DFT results

| formula | symmetry | system | theory | remark | E_form [eV per atom] | lab value |
|---|---|---|---|---|---|---|
| Bi2Si2O7 | Fd-3m | - | TM | - | -2.00 | - |
| CdRuGa | Cmcm | - | PET-OMat-S (machine-learned potential) | - | 0.01 | - |
| V5C3P2 | R-3m | - | r2SCAN | - | -0.75 | - |
| CsInSe3 | Cc | - | PET-OMAD-S (machine-learned potential) | - | -0.70 | - |
| Hf3TaBi2As2 | P3m1 | - | optB88-vdW | - | -0.42 | - |
| η-TiNi3 | P63/mmc | - | LDA | - | -0.54 | formation enthalpy -139.3 kJ/mol (hexagonal, 298 K) |
| MgGeSbAs | Ama2 | C2 order with 58% unlike pairs | PBEsol | - | -0.06 | - |
| SrMg2AgSi | I4mm | - | SevenNet-0 (machine-learned potential) | - | -0.28 | - |
| NiCuAl2 | P4/mmm | - | PBEsol | - | -0.47 | - |
| Mn4CoIr7Al4 | P-43m | - | TM | doubtful: it includes the strain energy of another functional's geometry | -0.57 | - |
| CrTi2HfC2N2 | Cm | Cm order with 54% unlike pairs | PET-OMat-S (machine-learned potential) | - | -1.05 | - |
| ordered Sr0.5Ca0.5Mg2Al2N4 | P1 | - | SevenNet-0 (machine-learned potential) | - | -1.09 | - |